DFT results

Task: estimate the r²SCAN result for hexagonal Cu$_{2}$Gd (P6/mmm, No. 191).
Answer: mass density 8.50 g/cc, energy relative to the most stable decomposition products 7 meV per atom, atomization energy per atom 4.13 eV per atom and density of states at the Fermi level 0.47 per eV per atom

Q: What does r²SCAN+rVV10 give for orthorhombic HfPbO$_{4}$ (Cmmm, No. 65)?
A: The mass density is 9.43 g/cc and the atomization energy per atom is 5.94 eV per atom.

Task: estimate the r²SCAN result for CsCu4TeSe2 (P4/mmm).
Answer: mass density 6.35 g/cc, atomization energy per atom 3.39 eV per atom and density of states at the Fermi level 0.208 per eV per atom

Task: estimate the r²SCAN result for Mn2RhGe2 (P-6m2).
Answer: mass density 7.31 g/cc, atomization energy per atom 4.23 eV per atom and density of states at the Fermi level 0.31 per eV per atom

Q: What does r²SCAN give for tetragonal AlZn (P4/nmm, No. 129)?
A: The mass density is 5.06 g/cc, the energy relative to the most stable decomposition products is 22 meV per atom, the atomization energy per atom is 2.51 eV per atom and the density of states at the Fermi level is 0.27 per eV per atom.

Q: What does r²SCAN+rVV10 give for tetragonal NiLaSi (P4/nmm, No. 129) (no spin)?
A: The mass density is 6.30 g/cc, the atomization energy per atom is 5.38 eV per atom and the density of states at the Fermi level is 0.676 per eV per atom.

Q: What does r²SCAN+rVV10 give for orthorhombic LuTeI (Pmmn, No. 59)?
A: The mass density is 6.57 g/cc, the energy relative to the most stable decomposition products is 5 meV per atom and the atomization energy per atom is 4.39 eV per atom.

Q: What does r²SCAN+rVV10 give for tetragonal Ir$_{2}$BaGe$_{2}$ (I4/mmm, No. 139)?
A: The mass density is 10.60 g/cc, the energy relative to the most stable decomposition products is -94 meV per atom, the atomization energy per atom is 5.80 eV per atom and the density of states at the Fermi level is 0.20 per eV per atom.

Task: estimate the r²SCAN result for orthorhombic KHCO$_{2}$ (Cmcm, No. 63).
Answer: mass density 2.04 g/cc, energy relative to the most stable decomposition products 96 meV per atom and atomization energy per atom 4.67 eV per atom

Task: estimate the r²SCAN result for tetragonal ScLiO$_{2}$ (I4$_{1}$/amd, No. 141).
Answer: mass density 3.44 g/cc and atomization energy per atom 6.07 eV per atom

Task: estimate the r²SCAN result for orthorhombic CaO$_{2}$C$_{2}$N$_{2}$ (Fdd2, No. 43).
Answer: mass density 2.29 g/cc and atomization energy per atom 5.88 eV per atom

Q: What does r²SCAN give for Sm3Sc3Pd2Ag (P-62m)?
A: The mass density is 6.88 g/cc and the density of states at the Fermi level is 0.827 per eV per atom.